* MoO6Sc3 in #148: r2SCAN+U+rVV10 total magnetic moment per atom 0.0 Bohr magnetons per atom
* MgAg in Pm-3m: LDA total magnetic moment per atom 0.0 Bohr magnetons per atom
* O9Sc4Sr3 in #146: r2SCAN0 total magnetic moment per atom 0.0 Bohr magnetons per atom
* Ti2Ru3Sn2 in R3m: r²SCAN total magnetic moment per atom 0.0 Bohr magnetons per atom
* Li2Sn5Sr3 in #127: r²SCAN total magnetic moment per atom 0.0 Bohr magnetons per atom
* Sc2Te4V in #8: r²SCAN total magnetic moment per atom 0.0 Bohr magnetons per atom
* C2CsN5 in #15: r²SCAN total magnetic moment per atom 0.0 Bohr magnetons per atom
* CaAgBi2 in P4/nmm: r2SCAN+rVV10 total magnetic moment per atom 0.0 Bohr magnetons per atom
* TaMnPt6 in P4/mmm: r²SCAN total magnetic moment per atom 0.6 Bohr magnetons per atom
* MgBeTe2 in I-42d: r2SCAN+rVV10 total magnetic moment per atom 0.0 Bohr magnetons per atom
* Cu2O2Pb in #15: r2SCAN+rVV10 total magnetic moment per atom 0.0 Bohr magnetons per atom
* Ga2SbSc5 in #140: r2SCAN+rVV10 total magnetic moment per atom 0.3 Bohr magnetons per atom
* F2OPb2 in #137: r2SCAN+rVV10 total magnetic moment per atom 0.0 Bohr magnetons per atom
* As3BiIn4 in #215: r2SCAN+rVV10 total magnetic moment per atom 0.0 Bohr magnetons per atom
* AuSc3O6 in P-1: r²SCAN total magnetic moment per atom 0.0 Bohr magnetons per atom
* olivine-type AsLiMnO4: r2SCAN+U total magnetic moment per atom 0.0 Bohr magnetons per atom
* F3Sc in #191: r²SCAN total magnetic moment per atom 0.0 Bohr magnetons per atom
* ErGe2Mn2 in #139: vdW-DF-cx (remark: 4f moments left out) total magnetic moment per atom 0.0 Bohr magnetons per atom
* Cu2Ge3O8 in C2/m: r2SCAN+rVV10 total magnetic moment per atom 0.0 Bohr magnetons per atom
* OSiY3 in #62: r²SCAN (remark: the magnetic order is undecided) total magnetic moment per atom 0.2 Bohr magnetons per atom
* trigonal Bi2Pt in #157: rev-vdW-DF2 total magnetic moment per atom 0.0 Bohr magnetons per atom
* La5Ru19As12 in P-62m: r²SCAN total magnetic moment per atom 0.0 Bohr magnetons per atom
* BaLaPd2Sb2 in #164: PBEsol total magnetic moment per atom 0.0 Bohr magnetons per atom
* AsB8O24Sb7Sr24 in #164: r2SCANh total magnetic moment per atom 0.0 Bohr magnetons per atom
* tetragonal BaMoO4: r²SCAN total magnetic moment per atom 0.0 Bohr magnetons per atom
* Al3CoO6 in #146: HSE06 total magnetic moment per atom 0.0 Bohr magnetons per atom
* CaP2Pd2 in #139: r²SCAN total magnetic moment per atom 0.0 Bohr magnetons per atom
* InNi6Te2 in #119: r2SCAN+rVV10 total magnetic moment per atom 0.0 Bohr magnetons per atom
* O4SbTm in #2: r²SCAN (remark: 4f moments left out) total magnetic moment per atom 0.0 Bohr magnetons per atom
* Ti6ON5 in C2/m: r2SCAN+rVV10 total magnetic moment per atom 0.0 Bohr magnetons per atom
* AgSbTeO6 in P-31c: r²SCAN total magnetic moment per atom 0.0 Bohr magnetons per atom
* PaOs3 in Pm-3m: r2SCAN+rVV10 total magnetic moment per atom 0.0 Bohr magnetons per atom